Calculated properties

Crystal  Symmetry  System  Method  Remark  Result
tetragonal Fe3GeO4  I-42m  -  r²SCAN+rVV10  not the ground state  volume 12.7 Å³ per atom
monoclinic Au2HgSiS3Se  Cm  -  mBJ  -  calculated band gap 1.10 eV
orthorhombic ruthenium chromium antimonide (RuCrSb2)  Pmc2_1  ↑↑↓↓ spin order  WC  -  DOS near EF (about ±0.4 eV) 0.717 states/eV per atom; maximum local spin moment 2.503 μ_B
tetragonal Cu-Ga compound Cu8Ga  I4/mmm  +2% [001] uniaxial strain  DFT (LDA)  -  DOS near EF (about ±0.2 eV) 0.315 states/eV per atom
ZnGaAlSe4  I-4  -  DFT-r2SCAN  -  CBM effective mass 0.19 m_0
Ba3Ag2Sb4  C2/m  +3% shear strain between [001] and [010]  DFT-r2SCAN  -  strain energy per atom 1.216 meV per atom; stress in shear 0.387 GPa
rhombohedral magnesium cadmium platinum silicide (MgCdPt3Si)  R3m  -  optB86b-vdW  -  DOS near EF (about ±0.2 eV) 0.212 states/eV per atom
IrAu5  C2/m  -  DFT-PBEsol  -  volume 16.5 Å³ per atom